[LAK on r²SCAN geometries] amorphous InGaZnO4 with a low mass density of 4.75 g cm⁻³, O atom (bonded to 1 Ga and 2 Zn; 3.84 Å from the defect) at interstitial H (charge -1; as a hydroxyl; nearest metals Zn at 2.4 Å, Zn at 2.4 Å, Zn at 2.5 Å, Zn at 2.5 Å and Ga at 2.6 Å) (remark: such values missed their lab check; a learned potential made the glass; it may ionize in a larger cell; metals trap two of the electrons, and in HSE06 such forms are almost never as stable as charge +1): nuclear quadrupole coupling constant C_Q of ¹⁷O = 4.81 MHz